compound  space group  case  theory  remark  result
SrNi2F6  P-31m  (10-10) surface, ending in half a plane of SrF2 over Ni, from the bulk band edges  r²SCAN+U  -  valence band maximum below the vacuum level 7.08 eV
4H-SiC  P63mc  B on C's site next to Be on Si's site  HSE06  B_C–Be_Si can rearrange into a lower defect  binding energy ((B_C-Be_Si)¹⁻ formed from B_C⁰ + Be_Si¹⁻, positive means attraction) 1.71 eV; binding energy ((B_C-Be_Si)²⁻ formed from B_C¹⁻ + Be_Si¹⁻, positive means attraction) 0.23 eV; binding energy ((B_C-Be_Si)³⁻ formed from B_C¹⁻ + Be_Si²⁻, positive means attraction) -1.65 eV
AlCr3VS8  R3m  (11-20) surface, ending in half a plane of Cr2S4 over AlCrVS4  r²SCAN  -  magnetic moment within the atomic spheres of the uppermost Cr atoms 1.89 Bohr magnetons; magnetic moment within the atomic spheres of the uppermost V atoms 1.43 Bohr magnetons
alpha-V₂O₅  -  Oᵢ center  HSE06  further charges may be stable  ε(0/2-) − Ev 2.80 eV; Ec − ε(0/2-) 0.46 eV
Al₂(HPO₃)₃ (101̄0) surface  P6₃/m, No. 176  outermost layer H, subsurface P, from the bulk band edges  HSE06  -  CBM depth below vacuum -0.13 eV
Sr6YMn(BO3)6  P-1  neutral B vacancy, site 2i at 0.38 0.3 0.04, B-rich  r²SCAN+U  -  formation energy E_f 8.34 eV
C  Fd-3m  As on C's site next to interstitial H  HSE06  As_C–H_i(+2) is lower with its parts further apart; shallow levels aren't counted  most positive stable net charge 2 e
Mn₃Ni₂RhP₃ (0 1 0) surface  Amm2, No. 38  outermost layer Mn, subsurface P  r²SCAN  -  electron work function 4.07 eV
GaAs  -  Si_As center  HSE06  shallow levels aren't counted  lowest-energy charge state throughout the bandgap -1 e
Cu₃PSe₂S₂  Pmn2₁, No. 31  Ni_Cu center, Wyckoff position 4b at (0.25, 0.34, 0.46), most favourable chemical potential limit for the defect  r²SCAN with HSE06 band edges  further charges may be stable  midgap formation energy 0.71 eV
NbBSe  R-3m  -  r²SCAN+rVV10  -  enthalpy of formation -0.93 eV per atom
epsilon-InSe  P-6m2  Se vacancy, site 2i at 2/3 1/3 0.16, in the growth that favours it most  r²SCAN+rVV10 with HSE06 band edges  -  formation energy at the VBM for charge state +2 1.80 eV; formation energy at the VBM for charge state +1 1.63 eV; formation energy at the VBM for charge state 0 1.29 eV; formation energy at the VBM for charge state -1 2.31 eV; formation energy at the VBM for charge state -2 3.70 eV
CuIn₂PS₂  I4̄m2, No. 119  N_S center  DD-RSH-CAM  further charges may be stable  ε(0/1-) − Ev 1.30 eV; Ec − ε(0/1-) 0.06 eV
PdTe  R3m  (10-11) surface, ending in 2 Te over 2 Pd  r²SCAN  -  electron work function 4.90 eV
PbSe₃ (1 0 0) surface  P2₁/m, No. 11  outermost layer Se, subsurface Se and Pb, from the bulk band edges  HSE06  -  valence band maximum below the vacuum level 5.08 eV
CuSb₆O₈(SO₄)₂  P1̄, No. 2  -  r²SCAN+rVV10  -  net spin moment 0.00 μ_B/atom